Computed values

Formula; Symmetry; Case; Theory; Frequency below which heat is carried (50%) [cm-1]; Frequency below which heat is carried (90%) [cm-1]
Cu3Ni; No. 221; T = 300 K; DFT-r2SCAN; 144; 206
ZnCrO4 (zinc chromate); No. 63; T = 300 K; DFT-r2SCAN; 72; 191
B4V3; No. 71; T = 300 K; DFT-r2SCAN; 155; 244
apatite-type Ba2FLa3O12Si3; -; T = 300 K; DFT-r2SCAN; 44; 121